Computed values

Within PBE+D3(BJ), monoclinic Zn2AsBr [P2] (ε_biax = +0.8% in the (001) plane) is found to have a unit-cell edge length a of 7.101 Å, a lattice parameter b of 4.142 Å, a unit cell dimension c of 9.348 Å, a theoretical density of 5.175 g/cc, a mean nearest-neighbour distance of 2.421 Å and a shortest bond length from As to its first coordination sphere of 2.378 Å.
Within PBE, tetragonal VNb2GeSi5 [I4mm] (under 3 GPa) is found to have a unit-cell edge length a of 3.238 Å, a unit cell dimension c of 24.43 Å, a theoretical density of 5.830 g/cc, a mean nearest-neighbour distance of 2.626 Å, a shortest bond length from Si to its first coordination sphere of 2.573 Å and a first-shell Si bond distance (max.) of 2.817 Å.